Task: estimate the DFT (PBEsol) result for a (001) slab of titanium ruthenium arsenide (Ti₅Ru₆As) in Immm (d_slab = 6.4 Å).
Answer: density of states within about 0.2 eV of the Fermi level 0.793 states/eV per atom